Simulation summary

orthorhombic ZnSiN2 [Pna21], Ni substituting for Zn, 1 in 8 / r²SCAN+rVV10 / total magnetic moment per cell 2 μ_B / maximum atom-resolved spin moment 1.551 μ_B